| Crystal | Symmetry | System | Functional | Ionization energy [eV] |
|---|---|---|---|---|
| AlB2P3 (11-20) | P3m1, no. 156 | d_slab = 3.4 Å | HSEsol | 6.17 |